Calculated properties

[PBEsol] CsRbOs4O12 (I-4m2, No. 119), neutral V_Os, 36-atom simulation cell: mean outward shift of the defect site's first shell of neighbours = 0.164 Å, largest shift of a host atom = 0.489 Å
[HSE06@PBE] Nb2O5 (P2_1/m, No. 11), nanosheet, number of layers: 2: electron affinity = 5.61 eV; vs measured: Nb2O5 (phase not stated): electron affinity = 4.33 eV
[MACE-MPA-0 (machine-learned potential)] cubic GaN, neutral H_i, nitrogen-rich, 32 atoms/cell: defect formation energy = 1.34 eV
[HSE06@PBE] Au2S3 (Fdd2) (remark: doubtful: the step to a band edge, which was taken from another method's bands, may not hold here): theoretical band gap = 0.79 eV
[PBE] InGa2Al3Te6, Cd substituting for Ga in a sheet, 1 in 6 (remark: doubtful): work function = 4.86 eV
[PBE] CuAu-type NiPt, (110)-oriented surface, 7.7 Å thick film: surface energy = 2.02 J/m2
[PBEsol+D3(BJ)] ordered Mg0.5Zn0.5O (Pmc2_1, No. 26), (010)-oriented surface, 22.4 Å thick film (remark: doubtful: it includes the strain energy of another functional's geometry): surface energy = 1.64 J/m2
[PBEsol] B1 SrO, Ag_Sr, 25% Ag-doped (remark: doubtful): net spin moment of the cell = 0.168 μB, largest spin moment on one atom = 0.049 μB